Simulation summary

At the transition-state theory on optB88-vdW//r²SCAN+rVV10 level, bis(acetylacetonato)dicarbonylruthenium adsorbed on a full inhibitor layer of butanethiol (bound by BuSH → C4H9S* + ½ H2; 5.6 per nm²) on bare (100) face of TiN (1.78 nm² cell, gas at 10 Pa) (remark: not checked against measurements; the reference layer relaxed to a lower form; with estimated vibrations) shows a log10(θ) at adsorption-desorption equilibrium for the intact molecule, 250 °C, reactions ignored of -9.5. According to transition-state theory on r²SCAN+rVV10, MoCl5 adsorbed on bare tetragonal W2N(001), of the β-Mo2N type (1.46 nm² cell, gas at 10 Pa) (remark: not checked against measurements; the slab has a lower form) has a log10(θ) at adsorption-desorption equilibrium for the intact molecule, 250 °C, reactions ignored of 0.0. At the transition-state theory on rev-vdW-DF2//r²SCAN+rVV10 level, tetrakis(dimethylamido)hafnium adsorbed on bare c-TaN(100) (distorted) (1.54 nm² cell, gas at 10 Pa) (remark: not checked against measurements; a structure isn't fully relaxed; includes a rearrangement of the surface; its electronic state is in doubt; the ideal slab's distortion is peculiar to this cell) shows a log10(θ) at adsorption-desorption equilibrium for the intact molecule, 250 °C, reactions ignored of 0.0. According to transition-state theory on r²SCAN+rVV10, tricarbonyl(trimethylenemethane)ruthenium adsorbed on a full inhibitor layer of CF3C2H4SH (bound by CF3C2H4SH → C3H4SF3* + ½ H2; 5.7 per nm²), less one molecule per cell, on bare Ru(0001) (1.57 nm² cell, gas at 10 Pa) (remark: not checked against measurements; the reference layer relaxed to a lower form; with estimated vibrations) has a log10(θ) at adsorption-desorption equilibrium for the intact molecule, 250 °C, reactions ignored of -7.7. According to transition-state theory on rev-vdW-DF2//r²SCAN+rVV10, bis(ethylcyclopentadienyl)ruthenium adsorbed on a full inhibitor layer of butylphosphonic acid (bound by BuPO3H2 + OH* → PC4H10O3* + H2O; 3.4 per nm²), less one molecule per cell, on amorphous MoO3 with 4.1 OH/nm² (model of the native oxide on Mo) (1.46 nm² cell, gas at 10 Pa) (remark: not checked against measurements; may be too low, as electrons probably enter the slab's coarsely sampled conduction band; one patch of a glass that a learned potential made; the reference layer relaxed to a lower form; with estimated vibrations) has a log10(θ) at adsorption-desorption equilibrium for the intact molecule, 250 °C, reactions ignored of -5.7. At the transition-state theory on rev-vdW-DF2//r²SCAN+rVV10 level, (cyclopentadienyl)indium adsorbed on a full inhibitor layer of aniline (bound by aniline → C6H6N* + ½ H2; 2.6 per nm²), less one molecule per cell, on bare Mo(110) (1.54 nm² cell, gas at 10 Pa) (remark: not checked against measurements; with estimated vibrations) shows a log10(θ) at adsorption-desorption equilibrium for the intact molecule, 250 °C, reactions ignored of 0.0. According to transition-state theory on rev-vdW-DF2//r²SCAN+rVV10, tricarbonyl(trimethylenemethane)ruthenium adsorbed on a full inhibitor layer of 1-hexene (bound by BuCHCH2 → C6H11* + ½ H2; 2.7 per nm²), less one molecule per cell, on Cu(111) (clean surface) (1.48 nm² cell, gas at 10 Pa) (remark: not checked against measurements; the inhibitors move aside, over an unknown barrier; with estimated vibrations) has a log10(θ) at adsorption-desorption equilibrium for the intact molecule, 250 °C, reactions ignored of -9.5. According to transition-state theory on r²SCAN+rVV10, tetrakis(dimethylamido)hafnium adsorbed on a full inhibitor layer of butanethiol (bound by BuSH → C4H9S* + H*; 2.5 per nm²), less one molecule per cell, on bare TiC(100) (1.21 nm² cell, gas at 10 Pa) (remark: not checked against measurements; crowded by its periodic images; with estimated vibrations) has a log10(θ) at adsorption-desorption equilibrium for the intact molecule, 250 °C, reactions ignored of 0.0. At the transition-state theory on optB88-vdW//r²SCAN+rVV10 level, H2 adsorbed on Cu2O(100) with 5.6 bridging OH per nm² (a model of copper's native oxide), carrying the product of O-H* + Mo(NMe2)4 → O-Mo(NMe2)3* + HNMe2 (1.43 nm² cell, gas at 10 Pa) (remark: not checked against measurements) shows a log10(θ) at adsorption-desorption equilibrium for the intact molecule, 250 °C, reactions ignored of -8.4. At the transition-state theory on r²SCAN+rVV10 level, MoCl5 adsorbed on chlorine-functionalized SiO2(101) in the α-cristobalite phase with 4.9 Cl per nm² (1.63 nm² cell, gas at 10 Pa) (remark: not checked against measurements) shows a log10(θ) at adsorption-desorption equilibrium for the intact molecule, 250 °C, reactions ignored of -10.1. According to transition-state theory on optB88-vdW//r²SCAN+rVV10, HfCl4 adsorbed on a full inhibitor layer of trimethoxy(propyl)silane (bound by Si(nPr)(OMe)3 → SiC6H15O3* + ½ H2; 1.4 per nm²) on Co(0001) (clean surface) (1.47 nm² cell, gas at 10 Pa) (remark: not checked against measurements; the inhibitors move aside, over an unknown barrier; with estimated vibrations) has a log10(θ) at adsorption-desorption equilibrium for the intact molecule, 250 °C, reactions ignored of 0.0. At the transition-state theory on optB88-vdW//r²SCAN+rVV10 level, tetrakis(dimethylamido)hafnium adsorbed on a full inhibitor layer of phenylphosphonic acid (bound by PhPO3H2 + OH* → PC6H5O3* + H* + H2O; 3.3 per nm²) on a-HfO2 slab with 6.7 surface OH per nm² (1.19 nm² cell, gas at 10 Pa) (remark: not checked against measurements; one patch of a glass that a learned potential made; with estimated vibrations) shows a log10(θ) at adsorption-desorption equilibrium for the intact molecule, 250 °C, reactions ignored of -3.7.